Computed values

According to LAK on r²SCAN geometries, a Ga atom (bonded to 5 O; 3.61 Å from the defect) at an O vacancy (charge 0; the missing O was bonded to 3 Ga; nearest metals Ga at 1.4 Å, Ga at 1.5 Å, Ga at 2.8 Å, Ga at 3.4 Å and Ga at 3.6 Å) in amorphous Ga-Zn oxide (Ga:Zn = 2:1) (remark: such values missed their lab check; a learned potential made the glass; includes a lasting rearrangement of the glass) has a ⁷¹Ga quadrupole coupling constant (C_Q) of -15.5 MHz. According to r2SCAN, a Ga atom (bonded to 5 O at 1.85 to 2.24 Å) in amorphous indium-gallium oxide (2:1 In:Ga) (quenched, defect-free, sample ID 5) (remark: such values missed their lab check; a learned potential made the glass) has a ⁷¹Ga quadrupole coupling constant (C_Q) of 16.8 MHz and an asymmetry parameter of the nuclear quadrupole interaction of 0.47. According to LAK on r²SCAN geometries, a Ga atom (bonded to 4 O; to 5 O without the defect; 2.29 Å from the defect) at an O vacancy with one H 3.8 Å away (charge -1; as H on metal; the missing O was bonded to 2 Ga and 1 Zn; the metals nearest to the vacant site are Zn at 1.7 Å, Ga at 1.8 Å, Zn at 2.1 Å, Zn at 2.4 Å and Zn at 2.8 Å) in amorphous gallium-zinc oxide (1:2 Ga:Zn) (remark: such values missed their lab check; a learned potential made the glass; metals trap two of the electrons, and in HSE06 such forms are almost never as stable as charge +1) has a ⁷¹Ga quadrupole coupling constant (C_Q) of 10.1 MHz. According to HSE06 on r²SCAN geometries, a Ga atom (bonded to 4 O; 3.21 Å from the defect) at an O vacancy with one H 2.2 Å away (charge -1; as H on metal; the missing O was bonded to 3 Ga; the metals nearest to the vacant site are Ga at 1.6 Å, Ga at 1.6 Å, Ga at 2.5 Å, Ga at 3.2 Å and Ga at 3.3 Å) in amorphous mixed oxide of indium, gallium and zinc in the atomic proportions 1:3:2 (remark: such values missed their lab check; a learned potential made the glass; metals trap two of the electrons, and in HSE06 such forms are almost never as stable as charge +1) has a ⁷¹Ga quadrupole coupling constant (C_Q) of -22.2 MHz.